mercury gallium bromide HgGaBr4 (P-1, no. 2), +4.5% biaxial strain in the (001) plane
functional: rev-vdW-DF2
average volume per atom: 33.3 Å³ per atom